[PET-OMat-S (machine-learned potential)] BaCaZnTe3 (Cmcm): cell volume per atom = 34.3 Å3/atom
[MACE-MPA-0 (machine-learned potential)] Ti₄NbCo (P4/mmm), +2.25% shear deformation between [001] and [100] (remark: doubtful: it relaxed to a cell whose proportions differ from the given one's by over 8%; without LO-TO splitting): maximum zone-center phonon frequency (no LO-TO splitting) = 262 cm⁻¹
[r2SCAN+rVV10] Pb2CdSn2S5 (R-3m), -1.5% biaxial strain in the (0001) plane (remark: doubtful: the gap is so narrow that the bands may be crossed or inverted): theoretical electronic band gap = 0.09 eV
[hybrid DFT (HSE06)] K₂NaP (F4̄3m): theoretical E_g (direct) = 1.584 eV
[SevenNet-l3i5 (machine-learned potential)] Cu₄BP (P4/mmm): shear modulus (VRH average) = 48.98 GPa, isotropic Young's modulus in the Voigt–Reuss–Hill (VRH) scheme = 132.8 GPa, elastic tensor component C11 = 212.3 GPa, elastic tensor component C12 = 130.7 GPa, elastic tensor component C13 = 124.4 GPa, elastic tensor component C33 = 202.1 GPa
[GFN1-xTB (tight binding)] TiIr₇ (Fm3̄m), -2% (001) biaxial strain (remark: without LO-TO splitting): maximum zone-center phonon frequency (no LO-TO splitting) = 197 cm⁻¹
[hybrid DFT (HSE06)] Ag₃Cd (Pm3̄m): E_form = -0.06 eV atom⁻¹
[PBEsol+D3(BJ)] CsKAuP (P2₁/m): m_h* (harmonic average over directions) = 1.296 m₀